Calculated properties

| crystal | symmetry | functional | result |
|---|---|---|---|
| orthorhombic C$_{10}$H$_8$Br$_2$CdN$_2$ | Pban | r2SCAN+rVV10 | V$_{zz}$ at the N nucleus -6.99 ×10²¹ V/m²; N-site field-gradient asymmetry parameter 0.23; unsigned quadrupole coupling constant (QCC) of N 3.46 MHz; N NQR frequency ν$_{NQR}$ (highest line) 2.79 MHz; V$_{zz}$ at the Cd nucleus -7.96 ×10²¹ V/m²; Cd-site field-gradient asymmetry parameter 0.12 |
| orthorhombic Ta$_{14}$WRu | Cmmm | DFT-r2SCAN | V$_{zz}$ at the W nucleus 14.8 ×10²¹ V/m²; W-site field-gradient asymmetry parameter 0.31; V$_{zz}$ at the Ru nucleus -1.39 ×10²¹ V/m²; Ru-site field-gradient asymmetry parameter 0.08; unsigned quadrupole coupling constant (QCC) of Ru 15.5 MHz; Ru NQR frequency ν$_{NQR}$ (highest line) 4.64 MHz |
| beta-Cu$_3$V$_2$O$_8$ | - | DFT-r2SCAN | V$_{zz}$ at the V nucleus -1.65 ×10²¹ V/m²; V-site field-gradient asymmetry parameter 0.76; unsigned quadrupole coupling constant (QCC) of V 2.08 MHz; V NQR frequency ν$_{NQR}$ (highest line) 0.419 MHz |
| monoclinic Sr$_3$AgZn | P2$_1$/m | DFT-r2SCAN | V$_{zz}$ at the Ag nucleus 2.82 ×10²¹ V/m²; Ag-site field-gradient asymmetry parameter 0.72; V$_{zz}$ at the Zn nucleus -3.42 ×10²¹ V/m²; Zn-site field-gradient asymmetry parameter 0.19; unsigned quadrupole coupling constant (QCC) of Zn 10.1 MHz; Zn NQR frequency ν$_{NQR}$ (highest line) 3.00 MHz |